Computed values

crystal	space group	system	method	remark	result
a-InGaZnO4 model prepared by cooling at 270 K/ps	-	O atom (neighbours Ga at 1.92 Å (which has 4 O), Zn at 2.03 Å (4 O), Zn at 2.07 Å (3 O), In at 2.12 Å (5 O); 2.48 Å from the defect) at an O vacancy (charge 0; the missing O was bonded to 2 In and 1 Zn; nearest metals Zn at 1.7 Å, In at 1.9 Å, In at 2.4 Å, Zn at 2.9 Å and Zn at 3.1 Å)	r2SCAN ΔSCF	not checked against measurements; a learned potential made the glass	core-level O 1s binding-energy shift (relative to its element's mean in the defect-free film) 0.55 eV
α-Al2O3	-	copper substitutional on aluminum, charge -2, atom: O with 3 Al at 1.78 to 1.86 Å, 2.5 Å from the defect	r2SCAN ΔSCF	such values missed their lab check	core-level O 1s binding-energy shift (relative to the perfect crystal) -1.73 eV; initial-state part of the O 1s shift (relative to the perfect crystal) -1.75 eV; final-state (screening) part of the O 1s shift (relative to the perfect crystal) 0.02 eV
amorphous ternary oxide containing gallium and zinc in a mole ratio of 2 to 1	-	O atom (neighbours Ga at 1.83 Å (which has 5 O), Zn at 1.83 Å (4 O), Ga at 1.85 Å (4 O); 2.98 Å from the defect) at an O vacancy holding one H (charge +1; as H on metal; the missing O was bonded to 3 Ga; nearest metals Ga at 1.9 Å, Ga at 2.4 Å, Ga at 2.6 Å, Ga at 3.0 Å and Zn at 3.3 Å)	r2SCAN ΔSCF	not checked against measurements; a learned potential made the glass; includes a lasting rearrangement of the glass; without the cell's charged background, about 0.2 eV higher per unit of positive charge	core-level O 1s binding-energy shift (relative to its element's mean in the defect-free film) -0.65 eV
bixbyite In2O3	Ia-3	Be on In's site, charge -1, on the In site with 6 O at 2.13 to 2.23 Å, atom: O with 3 In at 2.06 to 2.14 Å, 3.1 Å from the defect	HSE06 ΔSCF on r2SCAN geometries	such values missed their lab check	core-level O 1s binding-energy shift (relative to the perfect crystal) -1.19 eV